Computed values

Ti4WGe5Sb5 [No. 85] by r2SCAN meta-GGA → net magnetization 0.00 μB per atom
K2B4C5N3 [No. 38] by r²SCAN+rVV10 → mean atomic volume 15.6 Å^3/atom
KBaPdTaO6 [No. 58] by r²SCAN+rVV10 → mean atomic volume 13.2 Å^3/atom
KYTe2 [R-3m] by HSE06 hybrid DFT → mean atomic volume 35.7 Å^3/atom
Hf2In2C [No. 194] by r2SCAN meta-GGA → mean atomic volume 19.4 Å^3/atom
ordered GeTe0.5S0.5(0001) surface [No. 186] by r2SCAN meta-GGA (remark: may be polar) → specific surface energy 0.07 J/m2
CsSc2OTe2 [No. 123] by r2SCAN meta-GGA → net magnetization 0.00 μB per atom
LaNiSi [No. 109] by r2SCAN meta-GGA → root mean square Fermi velocity 2.66 10⁵ m/s, ħω_p,a 2.94 eV, plasma energy along the b direction 2.94 eV, ω_p,c 2.24 eV
Cu6Al19Se32 [No. 81] by r2SCAN meta-GGA → K_0 48 GPa
3R-AgNiO2 by DFT (PBEsol) → modulus of elasticity in shear 39 GPa, Young's modulus of elasticity 109 GPa
Li2La8Si6O24(O2) [No. 147] by r2SCAN meta-GGA → modulus of elasticity in shear 42 GPa, Young's modulus of elasticity 108 GPa
InAlWO6 [No. 150] by HSE06 hybrid DFT → calculated E_gap 4.20 eV
Mg5Bi2Te2 [No. 115], start: r²SCAN by G0W0 from r²SCAN → lowest direct r2SCAN+G0W0 bandgap 2.06 eV, E_g,dir − E_g (G0W0 on r2SCAN) 0.03 eV
La3Bi2Ga3O12 [No. 230] by r2SCAN meta-GGA → modulus of elasticity in shear 52 GPa, Young's modulus of elasticity 139 GPa
La3GeC(101) surface [No. 62] by r2SCAN meta-GGA → specific surface energy 0.87 J/m2
TiAs2O7 [C2] by HSE06 hybrid DFT → calculated minimum direct energy gap 4.95 eV, calculated band gap with SOC 4.73 eV, mass per unit volume 4.05 g cm⁻³, ΔE vs. competing phases 18 meV atom⁻¹
FrLi2Al6Sb3Te6 [No. 115] by r2SCAN meta-GGA → K_0 35 GPa
ordered Ta0.5Nb0.5Au [No. 99] by r2SCAN meta-GGA → modulus of elasticity in shear 31 GPa, Young's modulus of elasticity 89 GPa
Ba2Pd [No. 164] by r²SCAN+rVV10 → modulus of elasticity in shear 5.7 GPa, Young's modulus of elasticity 14.9 GPa
AgHgVO4 [No. 74] by HSE06 hybrid DFT → calculated minimum direct energy gap 2.59 eV
Ti5Nb3B8C4 [No. 166] by r2SCAN meta-GGA → mass per unit volume 5.69 g cm⁻³, ΔE vs. competing phases 27 meV atom⁻¹, cohesive energy (E_coh) 7.06 eV/atom, DOS at the Fermi level 0.29 per eV per atom
TiBeSi(10-14) surface [No. 194], slab: large by RPBE → RPBE-calculated chlorine adsorption energy ΔE_Cl* -2.07 eV, OH adsorption energy using the revised PBE functional of Hammer, Hansen and Nørskov -1.83 eV, DFT-RPBE adsorption energy of atomic chlorine minus that of OH -0.24 eV
NaMg2AlTe4 [Pc] by r²SCAN+rVV10 → mass per unit volume 3.75 g cm⁻³, ΔE vs. competing phases 32 meV atom⁻¹, cohesive energy (E_coh) 3.20 eV/atom
Ba3Tl2P4 [No. 15] by the study of doping limits (r²SCAN, against HSE06's band edges) → p-type doping limit above the VBM 0.11 eV
(N2O)(CF4)2(PF5)5 [No. 8] by r²SCAN+rVV10 → modulus of elasticity in shear 5 GPa, Young's modulus of elasticity 12 GPa
Li3Zn14Ni13Si2O32 [C2/m] by r²SCAN+U → formation energy -1.58 eV/atom
RaCd18Zn17Se35S [No. 8] by HSEsol → mean atomic volume 25.4 Å^3/atom
BaAuGe [No. 194] by r2SCAN meta-GGA (remark: the magnetic order is undecided) → net magnetization 0.05 μB per atom
Ba18AgN6F17 [No. 1] by r2SCAN meta-GGA → ε_∞ (r2SCAN) 4.26
Li4Mg5Ta2O12 [F222] by r2SCAN meta-GGA → mean atomic volume 9.6 Å^3/atom
Rb2BaSiO4 [No. 198], O self-interstitial (O(i)) by r2SCAN meta-GGA → binding energy (BE) of one additional O atom -0.47 eV, volume change on inserting one O atom 9.0 Å3, M_tot(host cell + one O atom) − M_tot(host cell) 0.00 Bohr magnetons
Tl2Se [No. 194] by r²SCAN+rVV10 → formation energy -0.39 eV/atom [observed: Tl2Se (phase not stated): formation enthalpy -94.1 kJ/mol (298.15 K)]